{"compound": "a-InGaZnO_x (In:Ga:Zn = 3:2:1)", "method": "DFT-HSE06", "remark": "a learned potential made the glass; not checked against measurements", "mean electron effective mass [m_e]": 0.247}
{"compound": "amorphous oxide of indium and hafnium, metal atomic ratio 5:1", "method": "TASK", "remark": "a learned potential made the glass; not checked against measurements", "mean electron effective mass [m_e]": 0.298}
{"compound": "amorphous oxide of indium and antimony, metal atomic ratio 5:1", "method": "DFT-HSE06", "remark": "a learned potential made the glass; not checked against measurements", "mean electron effective mass [m_e]": 0.221}
{"compound": "a-InGaZnO_x (In:Ga:Zn = 2:2:1)", "method": "TASK", "remark": "a learned potential made the glass; not checked against measurements", "mean electron effective mass [m_e]": 0.294}
{"compound": "amorphous In-Ga-Sn-Zn oxide (In:Ga:Sn:Zn = 2:1:1:2)", "method": "DFT-HSE06", "remark": "a learned potential made the glass; not checked against measurements", "mean electron effective mass [m_e]": 0.237}
{"compound": "a-InGaZnO_x (In:Ga:Zn = 1:2:1)", "method": "TASK", "remark": "a learned potential made the glass; not checked against measurements", "mean electron effective mass [m_e]": 0.310}
{"compound": "amorphous oxide of indium and zinc, metal atomic ratio 5:1", "method": "TASK", "remark": "a learned potential made the glass; not checked against measurements", "mean electron effective mass [m_e]": 0.243}
{"compound": "a-InGaZnO_x (In:Ga:Zn = 1:1:2)", "method": "DFT-HSE06", "remark": "a learned potential made the glass; not checked against measurements", "mean electron effective mass [m_e]": 0.268}
{"compound": "amorphous oxide of indium and zinc, metal atomic ratio 1:1", "method": "DFT-r2SCAN", "remark": "a learned potential made the glass; not checked against measurements", "mean electron effective mass [m_e]": 0.194}
{"compound": "amorphous Ga-Zn oxide (Ga:Zn = 1:2)", "method": "TASK", "remark": "a learned potential made the glass; not checked against measurements", "mean electron effective mass [m_e]": 0.324}
{"compound": "amorphous oxide of indium and magnesium, metal atomic ratio 5:1", "method": "DFT-HSE06", "remark": "a learned potential made the glass; not checked against measurements", "mean electron effective mass [m_e]": 0.231}
{"compound": "amorphous oxide of indium and yttrium, metal atomic ratio 5:1", "method": "TASK", "remark": "a learned potential made the glass; not checked against measurements", "mean electron effective mass [m_e]": 0.298}